Simulation summary

When an unsupported 1.1-nm-thick nanosheet with (100) faces, made of CuAl2 (copper dialuminide) in I4/mcm, tetragonal (11-atomic-layer slab with two Al-terminated surfaces, each cleaved 1.09 Å above the underlying Al layer, top side carrying an ordered H adlayer of 3.5 × 10¹⁴ atoms/cm²) is calculated with r2SCAN meta-GGA (remark: partly reconstructed from the ideal cut), the density of states at the Fermi energy per conductor atom is 0.343 states/(eV atom).
We ran PBEsol ΔSCF on r2SCAN+rVV10 geometries on a surface O atom (bonded to H and 2 Zr; donating an H bond to Cl; 0.3 Å below the adsorbate-free surface's top heavy atom) beside intact adsorbed BCl3 on monoclinic ZrO2(-111) hydroxylated to 4.5 bridged OH groups/nm² (θ = 0.75 nm⁻²) (remark: its lab check passed, but had no case like this; a bond of the surface opens) and found that its EB(O 1s) (adsorbate-free surface E_vac = 0, calibrated to one experimental line) is 535.64 eV and its O 1s binding energy shift relative to the substrate peak is 0.81 eV.
We ran r2SCAN + T-matrix and Boltzmann transport on the point defect Fe_i in GaN (gallium nitride) (orientation-averaged, defect charge +1, spin moment 3 μB, concentration 1·10²⁰ cm⁻³, neglecting scattering by free electrons and holes) (remark: this method missed its lab check on dopants that give free carriers; the defect's scattering is probably a little low; leaves out scattering by the defect's spin or reorientation) and found that its κ_lat at 300 K with defect-induced IFC changes alone (defect mass set to zero) is 107 W m-1 K-1.
We ran RPBE on rescaled r2SCAN geometries on B trapped at a vacancy of Al in TiAlN2 in I41/amd (B next to 3 N, one Ti atom moved from its own site to a site of Al, including the vacancy's formation, B taken from B2H6 with release of H2, removed Al referred to the pure element) (remark: not checked against measurements) and found that its energy of solution ΔE_sol (ZPE not included) is 2.33 eV and its solution energy including r2SCAN zero-point energy is 2.04 eV.
We ran r2SCAN+rVV10//rev-vdW-DF2 on CH3C(CH)OH adsorbed on Ir(100) (remark: the same calculation in rev-vdW-DF2 missed its lab check) and found that its energy of formation from CH4(g), H2O(g) and H2(g) is 1.94 eV.
When Hf on Al's site next to N on O's site in α-Al2O3 in R-3c (charge -1, spin 1/2, about C1 symmetry, nucleus: Hf with 1 N at 2.05 Å and 5 O at 2.06 to 2.21 Å, part of the defect and with the most spin) is calculated with HSE06 hybrid DFT (remark: hardly checked against measurements for such a metal; the orbital term is left out, and may be large; the isotropic part lacks core polarization), the isotropic component of the ¹⁷⁷Hf hyperfine tensor is -66.2 MHz and the ¹⁷⁷Hf dipolar HFC A_dip (A∥ = A_iso + 2A_dip) is -19.3 MHz.
We ran r2SCAN meta-GGA on the point defect Fe_Y in cubic yttria (Y site with 6 O ligands, mean bond length 2.28 Å, net spin moment 3 μB when the charge is +2 and 4 μB when it is +1) (remark: a lower electronic state was found; the carrier changes its orbital on the way; the host also self-traps holes; such barriers missed their lab check, and real ones can be far lower) and found that its classical hole capture barrier at charge +1 from the configuration coordinate diagram is 0.08 eV.
When randomly placed Pd atoms on Ru sites in RuAl in Pm-3m (11.8 per 100 lattice sites, or 24% of the Ru sites, atoms at rest, averaged over directions) is calculated with r2SCAN + Kubo-Greenwood on PBEsol geometries, the residual (zero-temperature) resistivity is 23.4 micro-ohm cm and the ratio of residual resistivity ρ0 to defect content is 2.0 μΩ cm per % of sites.
We ran r2SCAN meta-GGA on the 15 O atoms (those within 4 Å of the defect) at an O vacancy holding one H (charge -1; as H on metal; the missing O was bonded to 1 In, 1 Ga and 1 Zn; nearest metals Ga at 1.6 Å, Zn at 1.7 Å, In at 2.5 Å, Zn at 3.2 Å and Ga at 3.2 Å) in a-In–Ga–Zn–O with cation ratio In:Ga:Zn = 1:2:1 (remark: not checked against measurements; a learned potential made the glass; metals trap two of the electrons, and in HSE06 such forms are almost never as stable as charge +1; without the cell's charged background, about 0.2 eV higher per unit of positive charge) and found that its mean initial-state chemical shift in O 1s binding energy with respect to the same sites in the defect-free host is -0.26 eV.
We ran DFT (PBEsol) on Cu interstitial migration in alpha-quartz germania in P3121, trigonal (path: the lowest for long-range travel along one line, charge +2) (remark: a rival form or path lies close; the supercell may bias an open shell's anisotropy; not checked against measurements) and found that its lowest principal value of the elastic dipole difference, saddle point minus orientation-averaged ground state (positive = expansive) is -0.5 eV, its ΔP2 (ΔP1 ≤ ΔP2 ≤ ΔP3), principal values of the saddle-point elastic dipole minus the orientation-averaged ground-state dipole, positive = expansive is 1.0 eV and its largest eigenvalue of ΔPij = Pij(saddle) − ⟨Pij(ground state)⟩ averaged over orientations (positive for lattice expansion) is 1.9 eV.
When a single N atom on free-standing monolayer 1H-MoS2 with two S vacancies, one per face, as close together as possible is calculated with r2SCAN+rVV10 (remark: r2SCAN+rVV10 missed the one such barrier measured; bonds of the sheet break open), the ETS for permeation (relative to the free atom) is -6.36 eV, the ETS for penetration relative to ½ N2 is -1.58 eV and the energy relative to an adatom on the pristine sheet, at the transition state for passing through is -5.24 eV.
We ran r2SCAN+rVV10 on the reaction AsH3(g) + CH3* → AsH2* + CH4(g) (exchange with a surface group; the molecule's H atom bonds to the surface group's C atom, and the rest of the molecule stays on the surface) at a surface In atom on otherwise adsorbate-free InP(110) surface (neighbouring P atom carrying H, lateral cell area 1.47 nm²) (remark: not checked against measurements) and found that its activation energy from the adsorbed state is 0.86 eV, its transition-state energy relative to the separated reactants is 0.16 eV and its energy barrier of the reverse surface reaction, from adsorbed products is 1.55 eV.
When Ag at the Σ7 (0001) twist grain boundary in hcp Ru (substituting for Ru 3.2 Å from the boundary plane, one solute atom per 1.33 nm²) is calculated with r2SCAN meta-GGA (remark: this method missed its lab check), the dopant or impurity segregation energy, bulk Ru substitutional site as zero (negative if trapped) is 0.11 eV.
When one adsorbed O atom on an Nb(100) substrate is calculated with DFT (PBEsol) (remark: the same calculation in r2SCAN+rVV10 missed its lab check on barriers), the surface migration energy by the hopping mechanism, easiest direction is 0.623 eV.
When the point defect Re_Ti in rutile titanium dioxide in P42/mnm, tetragonal (net magnetization 0 μB (q = +3), 1 μB (q = +2)) is calculated with HSE06 hybrid DFT (remark: depends on the cell's size), the transition level ε(+3/+2) measured from the VBM is 1.90 eV and the transition level ε(+3/+2) measured down from the CBM is 1.52 eV.
When the point defect W_C in 4H-silicon carbide (4H, C(h) site, q = +2, W off-site in an interstitial-vacancy-like geometry, no phonon-carrier scattering, n_def = 1e20 cm⁻³, isotropic average) is calculated with HSE06 (partly with r2SCAN force constants) + T-matrix and Boltzmann transport (remark: the same calculation in r2SCAN missed its lab check on dopants that give free carriers; from a small supercell, whose images affect the defect strongly), the lattice thermal conductivity at 300 K with defect scattering from the mass difference only is 138 W m-1 K-1.
We ran BEEF-vdW on rev-vdW-DF2 geometries on an ordered monolayer of the thiol C18H38S (R-SH → RS* + ½ H2, R = octadecyl) on clean tetragonal W2N(001) with the β-Mo2N structure (areal density 3.64 nm⁻², 2-molecule supercell) (remark: not checked against measurements; the uncoated surface has a lower, rebuilt form) and found that its reaction energy per molecule relative to the uncoated surface and gas-phase molecules (negative = favorable) is -3.06 eV.
When the reaction Ba* + 2 F* + 2 SiI4(g) → Ba vacancy + BaI2(g) + 2 SiFI3(g) at a top Ba atom (originally bonded to 7 F) on BaF2(111) surface (in-plane supercell area: 1.48 nm2) is calculated with r2SCAN+rVV10 (remark: this method missed its lab check on which materials etch), the overall energy of reaction per atom etched is 4.13 eV.
We ran r2SCAN meta-GGA on interfacial Ge in the Ru(0001)/Ti-TiN(111) coincidence interface (Ti-terminated TiN) (one impurity atom per 1.01 nm², near-coincidence match of 16:13 surface cells, in-plane rotation 13.9°, misfit accommodated by straining TiN 0.3% and 0.3%) (remark: this method missed its lab check; an idealized interface, with no sites tried inside the TiN; the conductor would break within itself first) and found that its ΔW_sep per solute atom (Rice-Wang), solute on the Ru fracture surface, negative for embrittlement is -0.97 eV and its ΔW_sep (solute on the Ru fracture surface) is -0.15 J/m².
We ran HSE06 hybrid DFT on an interfacial Ge dangling bond (Si₂Ge back-bonds) at SiO2 on unstrained Si0.5Ge0.5(001) (0.9 Å into the Si0.5Ge0.5 from interface 1, total charge 0, reaction: Ge-H → H in one of that atom's back bonds) (remark: one path at one site in one model; this method missed its lab check) and found that its ΔE‡ (forward) is 1.63 eV.
We ran DFT (PBEsol) on one adsorbed Cr atom on an Pt(100) substrate (remark: the same calculation in r2SCAN+rVV10 missed its lab check on barriers) and found that its surface migration energy by the hopping mechanism, easiest direction is 1.065 eV and its exchange diffusion barrier with a surface atom is 0.460 eV.
We ran B3LYP-D4/C-PCM on the fourth transition state in the aqueous cleavage of the Ti-O bond of TiF3-OSi(OH)3 (a cluster model of a silicate of Ti) by HF2⁻ (3 further explicit waters, etchant at 1 mol/L, a path on which the metal first binds the new group; at this point: Ti-O breaks) and found that its length of the Ti–O bond to the leaving group is 3.115 Å and its imaginary-mode frequency νi (magnitude) is 70 1/cm.
We ran CCSD(T)//ωB97X-D3(BJ) on the gas-phase dissociation Sn(vinyl)3 → Sn(vinyl)2 + C2H3 (remark: not checked against measurements) and found that its BDE(0 K) is 1.87 eV.
When one Au adatom on the Cu(110) surface biaxially compressed by 1.5% is calculated with transition-state theory on r2SCAN+rVV10 (remark: not checked against measurements), the site-to-site jump frequency per path along the second-easiest direction at 25 °C is 3e-06 s⁻¹, the site-to-site jump frequency per path along the second-easiest direction at 100 °C is 0.012 s⁻¹, the site-to-site jump frequency per path along the second-easiest direction at 250 °C is 150 s⁻¹ and the site-to-site jump frequency per path along the second-easiest direction at 400 °C is 27000 s⁻¹.
We ran HSE06+D3(BJ)//r2SCAN+rVV10 on Fe_2 supported on single-layer h-BN (most stable cluster geometry obtained, surface reaction not included) (remark: the same calculation in r2SCAN+rVV10 missed its lab check) and found that its per-atom dissociation energy of the supported cluster into isolated adatoms is 0.53 eV, its binding energy of one atom to the rest of the adsorbed cluster, relative to an isolated adatom (positive if bound) is 1.07 eV and its mean adsorption energy per atom relative to free atoms (positive = exothermic) is 0.57 eV.
When one HCl molecule in amorphous GeS2 (at one cell's bottleneck, centred 2.34 Å from the nearest atom of the undisturbed glass, closest contact H to S 2.69 Å, at the transition state) is calculated with r2SCAN+rVV10 (remark: a learned potential made the glass; for the intact gas, which may also react with the glass; the top is approximate, as no saddle converged), the net AIM charge on the molecule is -0.01 e, the intramolecular bond length is 1.284 Å, the largest atomic displacement u_max (glass atoms only) is 1.21 Å and the glass strain energy is 0.49 eV.
When a shorted capacitor of wurtzite Al0.67Sc0.33N (0001) between Rh-ended RhAl(001) electrodes (8 cation planes thick, ordered alloy with zigzag chains of the rarer cation, CsCl-type RhAl strained to fit the film, abrupt single-domain model, polarized from bottom to top, with one N moved from the film's outermost layer into the electrode at the bottom interface, one per 83 Å², neutral cell, planes counted from the interface that the polarization points away from) is calculated with r2SCAN+rVV10 (remark: not checked against measurements; the electrode is strained by up to 5.3%), the Fermi-level density of states of cation layer 7 is 0.014 per eV per cation and the Fermi-level density of states of cation layer 8 is 0.037 per eV per cation.
When the reaction HF(g) → F(surface) + 1/2 H2(g) on rearranged bare-surface C54-TiSi2(001) with 30.6 F atoms per nm² adsorbed (in-plane supercell area: 1.57 nm2) is calculated with RPBE//r2SCAN+rVV10 (remark: not checked against measurements; a rebuilt layer, which a real surface needn't reach), the mean reaction energy between zero coverage and this coverage is -0.98 eV.
When the reaction in which H2O2 in water oxidizes the zinc–selenium bond of the ZnSe model cluster Zn(OH)(H2O)2-SeH (pathway other than the lowest located, oxidation via two or more elementary steps, 3 additional waters treated explicitly, 1 molar etchant) is calculated with ωB97M-V/C-PCM//B3LYP-D4 (remark: this method missed its lab check; rough, as a constrained structure stands in for a saddle; probably too high, as this functional overestimates saddles with a long O-O bond; the metal has fewer neighbors than in many solids, so may react far more easily than its film; the metal may hold too few waters; ωB97M-V's barriers on metals are below measured ones), the Δ‡G at 25 °C (greatest increase from the reactants or any preceding local minimum) is 117.8 kJ mol⁻¹.
When rock salt Al0.67Sc0.33N with Ca on 8.33% of the cation sites and Ti on 8.33% of the cation sites (stress-free, one quasi-random Al24Sc16Ti4Ca4N48 cell) is calculated with r2SCAN meta-GGA (remark: not checked against measurements), the cell length a is 4.317 Å.
When a shorted parallel-plate capacitor made of (0001)-oriented WZ Al0.67Sc0.33N and (111)-oriented, titanium-terminated TiN electrodes (8 cation planes thick, ordered alloy with zigzag chains of the rarer cation, rock-salt TiN strained to fit the film, single domain, with 1/3 O added for each outermost cation at its top interface, polarized toward the top interface) is calculated with r2SCAN+rVV10 (remark: not checked against measurements), the avg. out-of-plane polar cation–anion offset (bulk) is 0.50 Å.
We ran optB88-vdW//rev-vdW-DF2 on HCO on the hfac-covered Rh(111) surface (1.3 hfac nm⁻²) (1.57 nm² cell, hfac: hexafluoroacetylacetonate) (remark: the same calculation in rev-vdW-DF2 missed its lab check on clean surfaces) and found that its energy of formation from CH4(g), H2O(g) and H2(g) is 1.12 eV.